Simulation summary

Calculations on hexagonal PtAu (P6₃/mmc, #194) with MACE-MPA-0 (machine-learned potential) yield an energy per atom referenced to the CuPt-type structure of 9.13 meV atom⁻¹.